Within TPSS, Hf2N2Se (P-3m1) is found to have a hole eff. mass (directional harmonic avg.) of 0.385 mₑ.
Within HSE06, ScPb2TaO6 (Pmm2) (Pmm2 order with 67% unlike pairs) (remark: doubtful: it includes the strain energy of another functional's geometry) is found to have a ΔE relative to the Amm2 configuration of 0.026 meV atom⁻¹.
Within PBE+rVV10L, cubic Fe$_{4}$ScY (#216) is found to have a net magnetic moment μ of 0.91 μB/atom.
Within PET-MAD-S 1.6 (machine-learned potential), trigonal Al$_{2}$V$_{3}$Ti$_{3}$C$_{4}$ (#164) is found to have a G$_{VRH}$ of 129.9 GPa, a VRH-averaged elastic modulus E of 305.1 GPa, an elastic stiffness constant C$_{11}$ of 313.7 GPa, an elastic stiffness constant C$_{12}$ of 60.29 GPa, an elastic stiffness constant C$_{13}$ of 86.22 GPa and an elastic stiffness constant C$_{33}$ of 314.1 GPa.
monoclinic AlLiK$_{4}$F$_{8}$ (#12) was studied in PET-MAD-S 1.6 (machine-learned potential), where its volume per atom equals 14.4 A^3/atom.
Within PBE+D3(BJ), rhombohedral BaSiN$_{2}$ (#160) is found to have a lowest zone-centre optic mode frequency (negative when imaginary) of 119.2 cm-1.
monoclinic ordered Cd$_{0.25}$Zn$_{0.75}$S$_{0.75}$Se$_{0.25}$ (#8) was studied in Stillinger-Weber (force field), where its bulk modulus equals 81 GPa.
Within PET-OMat-S (machine-learned potential), AlWCo4 (F-43m) is found to have a bulk modulus of 223 GPa.